HSE06 on r2SCAN geometries predicts that an O atom (bonded to 2 Ga and 1 Zn; 3.09 Å from the defect) at interstitial H (charge -1; as a hydroxyl; nearest metals Ga at 2.3 Å, Ga at 2.8 Å, In at 2.9 Å, Zn at 2.9 Å and In at 3.3 Å) in amorphous In-Ga-Zn-O (In:Ga:Zn = 2:2:1) (remark: such values missed their lab check; a learned potential made the glass; metals trap two of the electrons, and in HSE06 such forms are almost never as stable as charge +1; includes a lasting rearrangement of the glass) has a quadrupole coupling C_Q of ¹⁷O of 5.26 MHz.